Calculated properties

Within r2SCAN+rVV10 on r2SCAN geometries, cleavage along a (111) plane doped with Mn at Al sites in Al in Fm3̄m, no. 225 (3.63 Mn per nm² or 1 per 4 primitive cells of the plane, neutral cell, cut between atomic planes 2.30 Å apart) (remark: not checked against measurements) is found to have a relaxed cleavage energy (sum over both faces) of 2.30 J/m².